formula & space group & case & method & result \\
\hline
Co3Si & Cmcm & - & BLYP & electronic density of states near the Fermi level (within about 0.2 eV) 0.701 states/eV per atom; electron spin polarization in an energy window around EF -34.62 %; highest spin moment of any atom 1.564 Bohr magnetons \\
Rh5Zn & - & (101) film, about 10 Å thick ({331} on the underlying cubic axes), with Ir for the outermost Rh & PBEsol & electronic density of states near the Fermi level (within about 0.2 eV) 1.292 states/eV per atom \\
Co2Pt2Cu3 & C2/m & (001) surface, 11.9 Å film & r²SCAN & electronic density of states near the Fermi level (within about 0.2 eV) 0.635 states/eV per atom; electron spin polarization in an energy window around EF -51.28 %; highest spin moment of any atom 2.136 Bohr magnetons \\
Pd3Hf(0001) surface & R-3m & slab thickness = 18.3 Å & PBEsol & electronic density of states near the Fermi level (within about 0.2 eV) 0.142 states/eV per atom \\